Relaxed structures from a DFT study of these cases:
- N on O's site with added H near the interface of amorphous Al2O3 on amorphous InGaZnO4
- N on O's site near the interface of amorphous Al2O3 on amorphous InGaZnO4

They can include metastable forms and reference structures, such as a clean host or a free molecule. Learned potentials proposed many of the starting structures, and made any amorphous part.

A periodic cell (Al52Ga20HIn20NO157Zn20, charge +2), relaxed in r2SCAN:
271
Lattice="11 0 0 0 11 0 0 0 25.6374" pbc="T T T"
Ga 8.308 3.613 0.305
O 7.613 9.439 0.279
O 0.276 10.016 0.295
In 2.61 3.893 0.524
Zn 6.915 0.21 0.584
Zn 3.535 0.428 0.571
O 5.713 7.197 0.721
Ga 5.713 5.29 1.043
O 9.055 5.171 1.078
In 10.996 6.07 1.112
In 3.553 7.458 1.117
O 1.367 7.719 1.116
In 9.465 9.021 1.084
O 5.853 3.063 1.227
O 3.87 5.338 1.315
O 3.353 9.74 1.541
O 3.185 2.105 1.569
O 9.015 2.5 1.656
Zn 10.902 2.811 1.666
Zn 1.479 9.639 1.878
O 0.961 4.381 2.168
O 5.876 0.081 2.329
O 0.702 1.066 2.253
O 9.778 7.427 2.509
Ga 5.633 1.902 2.576
O 8.995 10.487 2.556
O 6.465 5.442 2.781
Zn 8.566 5.673 2.938
Ga 2.307 1.706 3.131
O 4.3 7.612 3.128
Ga 10.501 0.204 3.337
In 4.269 9.748 3.445
Zn 8.754 2.704 3.544
O 0.532 9.63 3.595
O 1.28 6.684 3.736
O 4.374 2.578 3.824
O 7.038 1.797 3.902
Zn 5.032 4.585 3.904
Ga 1.442 4.817 3.94
Ga 10.893 7.856 3.954
In 7.457 10.659 3.991
O 2.921 0.243 4.055
In 6.153 7.171 4.097
O 9.358 4.363 4.255
O 1.622 2.883 4.357
O 3.29 5.061 4.548
O 10.007 1.419 4.619
Zn 3.046 7.029 4.616
O 6.008 9.279 4.559
O 8.059 6.877 4.851
H 4.085 1.223 5.242
N 4.453 2.18 5.246
Zn 1.784 10.132 5.194
O 6.39 4.231 5.31
O 3.192 8.83 5.298
Ga 6.323 2.439 5.58
O 8.585 10.072 5.644
Zn 0.052 2.979 5.658
O 10.695 8.012 5.74
O 0.906 4.787 5.818
In 8.33 5.014 5.933
O 5.194 6.675 5.953
In 2.874 3.62 6.132
In 9.659 0.582 6.598
O 7.443 1.48 6.579
In 8.764 8.169 6.599
In 4.873 8.595 6.615
Zn 0.305 6.349 6.722
O 0.664 10.62 6.696
O 4.8 10.639 7.119
O 9.885 2.656 7.218
O 1.557 2.488 7.273
Zn 5.634 5.303 7.331
O 9.407 6.207 7.35
O 4.258 3.93 7.639
O 1.627 7.449 7.595
O 6.971 8.683 7.63
O 7.411 4.431 7.754
Ga 0.752 9.045 7.754
In 6.79 10.861 7.826
Zn 1.693 0.749 8.06
O 8.751 0.334 8.5
In 8.101 2.575 8.529
O 10.063 8.824 8.456
O 4.297 8.394 8.71
Ga 4.474 2.585 8.847
Ga 4.085 10.277 8.842
O 6.132 1.837 8.876
In 0.266 3.142 8.885
Zn 8.496 5.537 9.008
O 2.068 9.87 8.975
O 3.435 1.06 9.165
O 5.842 6.081 9.209
Zn 2.496 7.488 9.265
O 0.411 1.107 9.634
In 6.301 8.124 9.606
O 9.423 3.89 9.699
O 5.853 10.275 9.783
O 1.653 4.115 10.037
Ga 9.954 7.952 10.092
O 8.244 7.112 10.207
In 9.696 0.256 10.441
O 0.466 7.014 10.404
O 4.411 3.531 10.463
Ga 4.754 5.336 10.455
Zn 2.144 0.048 10.625
Zn 6.295 1.045 10.686
O 8.124 1.651 10.663
O 3.304 6.557 10.692
Ga 2.727 3.201 11.265
O 9.774 9.384 11.305
In 1.062 5.495 11.657
O 2.252 1.546 11.802
In 9.144 3.06 11.76
O 3.134 9.664 11.777
Zn 7.561 6.413 12.022
Ga 4.226 7.496 12.019
O 5.46 5.975 12.091
O 5.729 8.593 12.056
O 5.243 1.233 12.242
O 10.979 3.706 12.313
O 10.122 1.046 12.543
O 8.111 4.684 12.479
Zn 4.841 10.389 12.494
O 2.748 4.465 12.576
Ga 0.897 1.359 13.005
Ga 9.758 9.015 13.124
O 8.228 7.88 13.222
Ga 2.185 9.189 13.322
Zn 4.331 4.878 13.494
O 3.185 7.495 13.472
O 0.482 8.339 13.461
Ga 5.958 2.038 13.692
O 7.818 2.24 13.742
O 0.404 5.715 13.675
Ga 6.62 8.538 13.816
O 1.441 10.834 13.896
O 5.861 3.845 14.014
Al 0.011 4.071 14.126
Al 7.709 4.14 14.107
O 6.193 10.289 14.107
O 0.817 2.504 14.383
O 9.466 10.026 14.622
Al 0.565 7.064 14.704
In 9.307 1.133 14.797
O 9.377 3.86 14.891
O 7.414 5.667 15.066
O 3.085 9.332 15.084
O 4.093 5.781 15.317
Al 3.603 7.603 15.317
O 5.673 7.693 15.251
O 5.309 1.526 15.389
Al 1.908 10.533 15.614
Al 6.156 0.007 15.717
O 1.947 6.848 15.724
O 10.16 7.328 15.7
O 3.038 3.471 15.786
Al 5.781 5.799 15.86
Al 1.37 2.585 16.094
O 0.644 4.334 16.051
Al 2.421 5.121 16.07
Al 8.589 6.577 16.092
Al 9.787 9.073 16.143
O 7.808 0.385 16.235
O 2.231 1.073 16.3
O 8.119 8.34 16.346
O 0.461 9.743 16.347
Al 4.567 2.843 16.394
O 10.486 1.932 16.523
Al 9.752 3.63 16.702
O 5.696 4.196 16.781
O 5.496 9.824 16.831
Al 6.473 8.298 16.961
O 8.885 5.215 17.222
O 8.02 2.885 17.265
O 3.918 7.726 17.295
O 6.622 6.47 17.393
Al 7.229 4.403 17.643
O 2.712 10.24 17.707
Al 7.869 1.225 17.784
O 2.489 5.268 17.843
O 4.265 2.018 17.912
Al 4.152 9.367 17.86
Al 0.978 9.643 18.045
Al 2.618 1.12 18.128
O 1.513 2.642 18.056
Al 2.7 6.928 18.341
O 10.292 3.573 18.51
O 10.13 9.138 18.451
O 6.452 0.599 18.643
Al 10.853 1.839 18.628
Al 1.129 4.362 18.646
O 1.349 8.02 18.57
O 6.725 8.565 18.737
O 0.835 0.247 18.817
O 9.286 0.871 18.764
O 0.096 5.807 18.884
Al 9.434 5.109 19.223
Al 7.188 6.854 19.175
Al 10.679 7.495 19.269
Al 5.088 1.59 19.444
O 7.438 4.819 19.353
O 8.926 6.904 19.361
O 4.533 9.396 19.643
Al 9.45 10.331 19.597
Al 6.364 10.039 19.786
O 3.328 0.95 19.872
O 3.428 6.783 19.951
O 1.854 4.284 20.348
O 0.428 1.937 20.44
O 5.942 2.883 20.425
O 5.936 6.459 20.387
O 7.984 10.205 20.496
Al 0.956 0.222 20.69
Al 6.139 4.693 20.802
Al 4.816 7.816 20.751
O 5.57 0.426 20.876
O 9.761 4.745 20.946
O 2.081 9.797 20.866
Al 3.753 10.536 20.908
O 0.114 7.513 21.003
O 10.448 10.338 21.01
Al 2.933 5.508 21.069
Al 1.282 3.021 21.461
O 6.154 8.859 21.486
Al 6.562 1.745 21.748
O 4.366 4.623 21.662
Al 0.039 5.807 21.817
Al 1.683 8.178 21.775
O 3.6 8.198 22.047
Al 7.598 9.62 22.111
O 8.234 2.346 22.17
O 1.797 6.278 22.18
O 7.185 4.859 22.321
Al 8.877 4.175 22.39
O 0.967 0.474 22.53
O 2.699 2.463 22.461
O 0.39 3.917 22.653
O 3.894 10.918 22.72
Al 10.573 10.16 22.772
Al 4.138 3.388 22.915
O 9.05 9.012 22.933
O 7.071 0.13 23.035
O 5.605 2.401 23.117
O 9.795 5.924 23.116
Al 2.494 0.847 23.215
O 0.779 8.878 23.282
Al 8.552 1.565 23.746
O 5.045 6.417 23.71
Al 4.162 7.886 23.666
Al 5.383 10.805 23.685
Al 6.594 5.72 23.756
Al 9.272 7.436 23.774
O 9.917 0.428 24.04
O 9.254 3.48 24.179
O 5.399 9.113 24.249
Al 0.04 3.818 24.34
O 7.598 7.119 24.265
O 4.055 3.443 24.688
O 2.839 8.039 24.788
O 2.148 0.53 24.871
Al 5.691 2.607 25.038
Al 1.067 8.412 25.013
Al 0.398 0.663 25.142
O 6.674 4.537 25.145
O 5.194 0.76 25.188
O 7.487 1.891 25.156
O 1.008 4.989 25.215
O 10.298 7.686 25.215
Al 6.568 8.202 25.235
O 0.395 2.418 25.391

A periodic cell (Al52Ga20HIn20NO157Zn20), relaxed in r2SCAN:
271
Lattice="11 0 0 0 11 0 0 0 25.6374" pbc="T T T"
O 7.613 9.438 0.252
O 0.321 9.905 0.258
Ga 8.278 3.692 0.357
In 2.568 3.906 0.497
Zn 6.95 0.222 0.576
Zn 3.547 0.504 0.656
O 5.713 7.178 0.68
Ga 5.709 5.271 1.041
O 9.014 5.271 1.081
In 10.985 6.11 1.147
In 3.571 7.456 1.109
O 1.407 7.696 1.129
In 9.474 9.037 1.053
O 5.939 3.126 1.178
O 3.865 5.332 1.305
O 3.389 9.762 1.543
O 3.104 2.166 1.603
O 9.03 2.608 1.679
Zn 10.944 2.89 1.703
O 0.417 0.971 1.763
Zn 1.515 9.606 1.861
O 0.95 4.463 2.196
O 5.927 0.168 2.313
O 9.787 7.491 2.529
O 8.947 10.487 2.516
Ga 5.822 2.008 2.583
O 6.453 5.477 2.784
Zn 8.554 5.739 2.957
O 4.299 7.655 3.117
Ga 10.499 0.248 3.164
Ga 2.908 2.023 3.415
In 4.282 9.809 3.453
Zn 8.813 2.746 3.597
O 0.551 9.709 3.566
O 4.646 2.659 3.829
O 1.248 6.733 3.785
Zn 5.015 4.612 3.925
O 2.97 0.327 4.048
O 7.116 1.855 3.953
Ga 1.437 4.863 3.984
Ga 10.889 7.946 3.977
In 7.455 10.721 3.995
In 6.151 7.221 4.08
O 9.377 4.441 4.239
O 1.666 2.953 4.342
O 10.122 1.432 4.518
O 6.012 9.325 4.546
O 3.279 5.139 4.602
Zn 3.024 7.106 4.594
O 8.04 6.887 4.861
Zn 1.793 10.275 5.158
O 3.159 8.903 5.277
O 6.332 4.269 5.374
Ga 6.037 2.458 5.606
O 8.637 10.052 5.563
Zn 0.199 2.914 5.704
O 10.68 8.075 5.771
O 0.901 4.824 5.864
In 8.319 4.979 5.925
O 5.187 6.745 5.92
H 4 1.433 6.381
In 2.885 3.939 6.39
In 9.591 0.619 6.503
O 7.338 1.445 6.479
N 4.375 2.362 6.575
In 8.716 8.189 6.599
In 4.808 8.604 6.646
Zn 0.241 6.377 6.745
O 0.658 10.694 6.673
O 9.835 2.675 7.128
O 4.734 10.599 7.163
O 1.515 2.583 7.311
Zn 5.675 5.385 7.26
O 9.346 6.221 7.349
O 1.606 7.458 7.568
O 6.95 8.749 7.649
Ga 0.713 9.059 7.646
O 7.377 4.406 7.739
In 6.715 10.918 7.835
Zn 1.675 0.792 8.044
O 4.082 4.544 8.088
O 8.723 0.364 8.443
O 10.05 8.832 8.431
Ga 4.45 2.575 8.538
In 8.078 2.559 8.469
O 4.266 8.384 8.752
O 6.131 1.852 8.866
In 0.2 3.146 8.892
Ga 4.025 10.263 8.89
Zn 8.357 5.559 9.005
O 1.997 9.816 8.968
O 3.376 1.046 9.143
O 5.99 6.146 9.194
Zn 2.381 7.58 9.309
O 0.354 1.105 9.611
In 6.289 8.176 9.635
O 9.365 3.883 9.667
O 5.784 10.312 9.849
O 1.642 4.062 10.022
Ga 4.598 5.234 9.994
Ga 9.978 7.928 10.049
O 8.275 7.125 10.216
O 4.443 3.396 10.346
In 9.643 0.229 10.392
O 0.498 7.008 10.399
Zn 2.058 0.036 10.579
O 3.27 6.468 10.591
Zn 6.184 1.21 10.676
O 8.09 1.617 10.67
Ga 2.797 3.122 11.175
O 9.8 9.368 11.262
In 1.112 5.432 11.612
In 9.133 3.031 11.723
O 3.075 9.69 11.714
O 2.223 1.514 11.769
O 5.452 5.817 11.927
Zn 7.468 6.325 11.934
Ga 4.26 7.263 11.958
O 5.687 8.493 12.015
O 5.206 1.197 12.278
O 10.955 3.683 12.284
Zn 4.849 10.321 12.315
O 2.771 4.364 12.528
O 8.114 4.644 12.475
O 10.115 1.027 12.551
Ga 0.901 1.326 12.99
Ga 9.748 8.938 13.056
O 8.207 7.819 13.166
Ga 2.204 9.171 13.272
Zn 4.398 4.776 13.352
O 3.218 7.48 13.405
O 0.489 8.304 13.428
O 0.476 5.662 13.642
Ga 5.96 1.974 13.714
O 7.815 2.194 13.76
Ga 6.604 8.491 13.762
O 1.421 10.796 13.899
O 5.874 3.787 14.034
Al 0.021 4.033 14.086
Al 7.72 4.09 14.094
O 6.209 10.239 14.073
O 0.848 2.485 14.361
O 9.451 9.97 14.542
Al 0.589 7.021 14.656
In 9.322 1.081 14.756
O 9.395 3.839 14.868
O 7.414 5.613 15.056
O 3.051 9.27 15.069
O 5.679 7.646 15.223
O 4.096 5.726 15.258
Al 3.612 7.55 15.264
O 5.327 1.466 15.414
O 10.156 7.275 15.625
Al 1.883 10.475 15.613
O 1.959 6.802 15.69
Al 6.179 10.939 15.691
O 3.048 3.413 15.798
Al 5.773 5.739 15.828
O 0.653 4.293 16.046
Al 2.439 5.074 16.037
Al 9.774 9.023 16.025
Al 1.375 2.541 16.081
Al 8.594 6.524 16.068
O 7.833 0.315 16.224
O 2.216 1.017 16.303
O 8.137 8.291 16.343
Al 4.572 2.785 16.407
O 0.41 9.707 16.366
O 10.488 1.89 16.488
Al 9.768 3.588 16.674
O 5.691 4.151 16.782
O 5.498 9.774 16.81
Al 6.474 8.247 16.941
O 8.025 2.834 17.236
O 8.895 5.17 17.202
O 3.932 7.682 17.272
O 6.626 6.424 17.369
Al 7.238 4.354 17.621
O 2.696 10.184 17.703
Al 7.882 1.171 17.771
O 2.498 5.233 17.818
Al 4.149 9.325 17.846
O 4.266 1.966 17.93
O 1.513 2.606 18.049
Al 2.609 1.071 18.138
Al 0.95 9.604 18.073
Al 2.712 6.891 18.319
O 10.292 3.536 18.49
O 1.352 7.965 18.541
O 6.464 0.554 18.638
Al 10.86 1.812 18.642
Al 1.14 4.33 18.629
O 10.17 9.117 18.584
O 6.727 8.521 18.72
O 0.842 0.228 18.829
O 9.295 0.843 18.772
O 0.102 5.768 18.886
Al 9.439 5.068 19.209
Al 7.187 6.811 19.156
O 7.445 4.763 19.332
O 8.925 6.854 19.338
Al 10.681 7.461 19.278
Al 5.1 1.537 19.465
O 4.529 9.357 19.631
Al 9.462 10.329 19.666
Al 6.362 9.989 19.788
O 3.31 0.911 19.886
O 3.44 6.749 19.932
O 1.867 4.256 20.335
O 0.432 1.936 20.443
O 5.934 6.403 20.357
O 5.985 2.812 20.453
O 7.972 10.193 20.513
Al 0.962 0.215 20.713
Al 4.826 7.777 20.736
Al 6.149 4.635 20.788
O 5.545 0.367 20.871
O 9.766 4.718 20.935
O 2.057 9.765 20.85
Al 3.74 10.496 20.934
O 0.105 7.487 21.006
Al 2.944 5.483 21.052
O 10.429 10.39 21.095
Al 1.295 3.008 21.473
O 6.183 8.789 21.458
O 4.373 4.583 21.634
Al 6.599 1.659 21.814
Al 0.052 5.787 21.807
Al 1.664 8.177 21.777
O 3.607 8.219 22.02
Al 7.586 9.609 22.133
O 8.275 2.332 22.24
O 1.817 6.275 22.157
O 7.194 4.85 22.3
Al 8.883 4.19 22.388
O 0.999 0.49 22.525
O 2.696 2.473 22.498
O 0.417 3.963 22.641
O 3.854 10.927 22.753
Al 4.151 3.38 22.922
Al 10.615 10.248 22.878
O 6.972 0.09 22.995
O 9.056 9.07 22.99
O 5.618 2.404 23.122
O 9.785 5.934 23.088
Al 2.467 0.868 23.301
O 0.781 8.872 23.28
O 5.037 6.41 23.632
Al 4.155 7.88 23.644
Al 6.595 5.739 23.718
Al 5.34 10.799 23.719
Al 9.284 7.457 23.762
Al 8.738 1.727 23.858
O 10.012 0.519 24.197
O 9.307 3.531 24.21
O 7.591 7.143 24.211
O 5.379 9.101 24.249
Al 0.092 3.926 24.342
O 4.074 3.456 24.693
O 2.844 8.018 24.774
O 2.142 0.555 24.959
Al 5.722 2.613 25.016
Al 1.073 8.39 25.012
O 6.695 4.577 25.103
O 5.2 0.78 25.208
O 7.524 1.913 25.155
O 1.024 5.133 25.199
O 10.296 7.651 25.213
Al 6.57 8.203 25.217
O 0.549 2.579 25.387
Al 0.449 0.745 25.536

A periodic cell (Al52Ga20HIn20NO157Zn20, charge +4, net moment 2 μB), relaxed in r2SCAN:
271
Lattice="11 0 0 0 11 0 0 0 25.6374" pbc="T T T"
Ga 8.36 3.657 0.209
O 0.287 10.088 0.157
O 7.534 9.538 0.305
In 2.607 3.964 0.514
Zn 3.583 0.429 0.599
Zn 6.878 0.325 0.732
O 5.709 7.204 0.715
In 3.56 7.499 1.04
In 9.427 9.18 1.01
Ga 5.715 5.301 1.061
In 10.942 6.118 1.105
O 1.344 7.758 1.105
O 5.795 3.193 1.242
O 9.026 5.182 1.168
O 3.855 5.385 1.322
O 9.122 2.487 1.498
Zn 0.008 2.65 1.464
O 3.295 9.787 1.592
O 3.347 2.072 1.834
Zn 1.399 9.739 1.772
O 0.983 4.25 2.105
O 0.771 1.007 2.339
O 5.733 0.295 2.409
O 9.641 7.543 2.446
Ga 5.206 2.074 2.536
O 8.923 10.558 2.595
O 6.449 5.555 2.846
Zn 8.448 5.898 2.901
O 4.333 7.638 3.066
Ga 2.279 1.602 3.261
Zn 8.794 2.909 3.29
Ga 10.43 0.242 3.362
In 4.348 9.762 3.376
O 0.472 9.64 3.538
O 1.031 6.611 3.588
O 7.204 2.004 3.76
Ga 1.319 4.793 3.843
Zn 5.053 4.712 3.887
Ga 10.735 7.899 3.883
In 7.418 10.89 4.125
O 4.6 2.737 4.24
Zn 2.852 7.08 4.182
O 3.041 0.265 4.319
O 9.516 4.351 4.321
O 3.214 5.141 4.317
In 6.108 7.296 4.296
O 1.583 2.834 4.42
O 6.083 9.354 4.429
O 9.987 1.392 4.704
O 8.079 6.881 4.872
Ga 6.234 2.541 5.221
O 3.06 8.717 5.156
Zn 1.609 9.938 5.155
Zn 10.784 3.147 5.435
O 6.378 4.32 5.483
O 10.719 8.058 5.681
In 2.91 3.701 5.807
O 1.01 4.789 5.848
Zn 4.157 0.44 5.911
O 6.092 0.859 5.896
In 8.423 5.073 5.941
O 8.504 10.213 5.86
O 5.141 6.694 6.088
In 9.922 0.54 6.747
Zn 0.456 6.464 6.698
In 8.851 8.218 6.673
O 0.846 10.68 6.742
O 3.204 1.939 7.019
In 3.922 8.089 6.985
O 10.188 2.639 7.216
H 2.427 1.405 7.277
O 4.455 10.159 7.286
Zn 5.881 5.42 7.374
O 9.565 6.214 7.358
N 3.993 4.394 7.622
O 1.802 7.636 7.585
In 6.681 10.625 7.599
O 7.566 4.417 7.764
O 7.12 8.561 7.771
Ga 0.872 9.258 7.934
O 3.269 5.25 8.132
O 8.505 0.538 8.314
O 6.012 1.814 8.529
O 10.147 8.896 8.489
Ga 4.298 2.37 8.728
In 7.972 2.578 8.674
Zn 8.651 5.526 9.035
In 0.132 3.029 9.074
O 4.261 8.216 9.089
Ga 4.025 10.095 9.177
O 5.881 5.983 9.261
O 2.024 9.629 9.348
O 0.081 0.974 9.437
O 3.525 0.882 9.478
Zn 2.235 7.564 9.616
In 6.375 8.056 9.688
O 5.913 10.249 9.691
O 9.336 3.812 9.776
O 1.714 3.853 9.973
Ga 9.988 7.925 10.099
Zn 1.742 0.324 10.206
O 8.324 7.045 10.223
O 4.397 3.457 10.258
In 9.453 0.194 10.447
O 0.454 6.875 10.354
Zn 6.089 1.009 10.549
Ga 4.704 5.292 10.481
O 7.928 1.633 10.669
O 3.181 6.402 10.821
Ga 2.844 2.979 11.257
O 9.759 9.345 11.29
O 2.106 1.402 11.716
In 1.199 5.363 11.661
O 3.357 9.39 11.838
In 9.066 2.963 11.864
Zn 7.541 6.373 12.043
Ga 4.206 7.548 12.007
O 5.873 8.492 11.993
O 5.431 5.94 12.076
O 5.181 1.226 12.211
O 10.932 3.693 12.27
O 10.059 1.004 12.442
O 2.84 4.239 12.542
O 8.075 4.642 12.488
Zn 4.891 10.352 12.546
Ga 0.833 1.238 12.995
Ga 9.781 8.961 13.12
O 8.276 7.817 13.243
Ga 2.231 9.113 13.314
O 0.505 8.266 13.402
Zn 4.326 4.911 13.508
O 3.211 7.366 13.512
Ga 5.939 2.027 13.652
O 7.815 2.204 13.727
O 0.571 5.622 13.672
Ga 6.657 8.482 13.809
O 1.443 10.745 13.868
O 5.849 3.819 14.017
Al 10.997 4.022 14.101
Al 7.681 4.128 14.127
O 6.214 10.243 14.085
O 0.716 2.404 14.361
O 9.484 10.023 14.582
Al 0.6 7.008 14.672
In 9.288 1.125 14.854
O 9.364 3.838 14.879
O 7.404 5.651 15.069
O 3.089 9.287 15.072
O 5.686 7.668 15.246
O 5.302 1.497 15.345
Al 3.607 7.56 15.331
O 4.094 5.74 15.35
O 10.158 7.294 15.62
Al 1.905 10.481 15.61
Al 6.15 10.986 15.696
O 3.011 3.433 15.751
O 1.938 6.824 15.756
Al 5.781 5.785 15.884
O 0.621 4.283 16.031
Al 1.343 2.544 16.074
Al 2.409 5.085 16.063
Al 8.597 6.552 16.079
Al 9.791 9.039 16.079
O 7.799 0.362 16.237
O 2.2 1.037 16.274
O 8.137 8.321 16.338
O 0.44 9.714 16.347
Al 4.563 2.829 16.35
O 10.47 1.909 16.547
Al 9.76 3.624 16.708
O 5.703 4.17 16.78
O 5.492 9.811 16.815
Al 6.483 8.291 16.955
O 8.892 5.201 17.218
O 8.029 2.869 17.261
O 3.921 7.713 17.285
O 6.626 6.464 17.398
Al 7.233 4.384 17.65
O 2.69 10.222 17.688
Al 7.872 1.212 17.789
O 2.478 5.242 17.83
Al 4.141 9.36 17.842
O 4.256 1.991 17.86
Al 2.615 1.103 18.104
O 1.503 2.614 18.053
Al 0.951 9.633 18.052
Al 2.686 6.912 18.311
O 10.296 3.559 18.529
O 10.14 9.133 18.507
O 6.447 0.599 18.635
Al 10.85 1.824 18.638
Al 1.13 4.346 18.645
O 1.351 8.014 18.576
O 6.729 8.571 18.73
O 0.827 0.234 18.848
O 9.28 0.866 18.789
O 0.099 5.791 18.917
Al 7.192 6.857 19.169
Al 9.43 5.095 19.251
Al 10.676 7.487 19.276
Al 5.072 1.599 19.401
O 7.437 4.813 19.357
O 8.927 6.89 19.366
O 4.521 9.414 19.628
Al 9.447 10.327 19.626
O 3.344 0.951 19.843
Al 6.361 10.05 19.767
O 3.429 6.786 19.918
O 1.892 4.278 20.318
O 5.893 2.92 20.386
O 5.929 6.477 20.372
O 0.45 1.924 20.51
O 7.973 10.192 20.511
Al 0.94 0.231 20.714
Al 4.792 7.825 20.717
Al 6.116 4.723 20.788
O 5.579 0.454 20.872
Al 3.78 10.563 20.908
O 9.74 4.721 20.979
Al 2.931 5.529 21.047
O 0.103 7.537 21.001
O 2.079 9.882 20.971
O 10.439 10.386 21.057
Al 1.321 3.059 21.452
O 6.105 8.866 21.484
Al 6.494 1.822 21.704
O 4.351 4.648 21.671
Al 0.034 5.817 21.818
Al 1.667 8.18 21.779
O 3.579 8.205 22.02
Al 7.549 9.591 22.103
O 8.163 2.339 22.21
O 1.798 6.302 22.154
O 7.15 4.881 22.318
O 2.713 2.433 22.432
Al 8.819 4.165 22.405
O 0.487 4.005 22.634
O 3.934 10.918 22.726
O 0.905 0.463 22.825
Al 10.477 10.081 22.783
Al 4.11 3.414 22.915
O 8.992 8.97 22.91
O 7.056 0.089 23.086
O 5.575 2.429 23.12
O 9.817 5.968 23.117
Al 2.562 0.851 23.239
O 0.721 8.834 23.268
Al 4.145 7.905 23.636
Al 8.351 1.356 23.698
O 5.003 6.426 23.722
Al 5.378 10.813 23.744
Al 6.563 5.753 23.751
Al 9.246 7.433 23.786
O 9.766 0.347 24.003
O 9.275 3.642 24.167
Al 0.049 3.89 24.288
O 7.572 7.143 24.286
O 5.363 9.121 24.276
Al 0.452 0.67 24.741
O 4.014 3.449 24.702
O 2.816 8.086 24.763
O 2.263 0.619 24.92
Al 5.7 2.678 25.037
Al 1.032 8.429 24.994
O 7.465 1.947 25.149
O 6.668 4.563 25.129
O 5.21 0.811 25.224
O 0.445 2.404 25.211
O 0.98 5.039 25.24
O 10.245 7.73 25.241
Al 6.556 8.24 25.255
